Calculated properties

Within vdW-DF2, Ni2Al (space group Pnma) is found to have a density of states within about 0.4 eV of the Fermi energy of 0.596 states/eV per atom.

Within PBEsol, Nb2CuC (space group P63/mmc) is found to have a density of states within about 0.4 eV of the Fermi energy of 0.668 states/eV per atom.

A neutral Si-site vacancy (V_Si) in titanium monosilicide (space group Cmcm) (cell size N_atoms = 24) was studied in PBEsol, where its density of states within about 0.4 eV of the Fermi energy equals 0.600 states/eV per atom.

V3Fe (space group Pm-3n) was studied in PBEsol, where its density of states within about 0.4 eV of the Fermi energy equals 0.842 states/eV per atom.

Ca substituting for Au in Au (space group Im-3m) (1 in 32) was studied in HISS, where its density of states within about 0.4 eV of the Fermi energy equals 0.222 states/eV per atom.

A neutral Pt-site vacancy (V_Pt) in PtPd9Zn2 (space group P4/mmm) (cell size N_atoms = 48) was studied in r2SCAN, where its density of states within about 0.4 eV of the Fermi energy equals 0.996 states/eV per atom.

Ca2Zn11CuGe4 (space group I4/mmm) was studied in r2SCAN, where its density of states within about 0.4 eV of the Fermi energy equals 0.209 states/eV per atom and its ΔH_mix relative to CaCu6Ge2 (P4/mmm) and CaZn6Ge2 (P4/mmm) equals -18.54 meV atom⁻¹.

Substitutional Ir on the Ru site (Ir_Ru) (next to 4 Al, 6 Ru and 4 Ta) in TaRu5Al4 (space group P4/mmm) (1/20 substitution) was studied in N12, where its density of states within about 0.4 eV of the Fermi energy equals 0.565 states/eV per atom.

Zr3O4 (space group Fmmm) was studied in PBEsol, where its density of states within about 0.4 eV of the Fermi energy equals 0.235 states/eV per atom.

Pd substituting for Ni in Ni3ZnSi2 (space group P6/mmm) (1 in 18) was studied in r2SCAN, where its density of states within about 0.4 eV of the Fermi energy equals 0.394 states/eV per atom.

A neutral O interstitial in Sc3Ga (space group Pm-3m) (32-atom cell) was studied in GAM, where its density of states within about 0.4 eV of the Fermi energy equals 1.211 states/eV per atom.

Within r2SCAN+rVV10, Ta5W4Ru (space group P4/mmm) is found to have a density of states within about 0.4 eV of the Fermi energy of 0.544 states/eV per atom.

CeYAg4In2 (space group P4/mmm) was studied in PBEsol, where its density of states within about 0.4 eV of the Fermi energy equals 1.495 states/eV per atom, its degree of spin polarisation around E_F equals 45.29 %, its highest spin magnetic moment among all atomic sites equals 0.568 μB and its ΔH_mix relative to CeAg2In (Fm-3m) and YAg2In (Fm-3m) equals 7.806 meV atom⁻¹.

Within HSE06, Si substituting for Al (site 1 of 2) in TiNbAl2 (space group I-4m2) (1 in 18) is found to have a density of states within about 0.4 eV of the Fermi energy of 0.486 states/eV per atom.

Within PBEsol, substitutional Pt on the Ru site (Pt_Ru) in Ru2GaB (space group C2/c) (1/12 substitution) is found to have a density of states within about 0.4 eV of the Fermi energy of 0.466 states/eV per atom.

Substitutional Mn on the Rh site (Mn_Rh) in RhBiS2 (space group R-3m) (25% Mn doping) was studied in r2SCAN, where its density of states within about 0.4 eV of the Fermi energy equals 0.249 states/eV per atom, its degree of spin polarisation around E_F equals 38.13 % and its highest spin magnetic moment among all atomic sites equals 3.695 μB.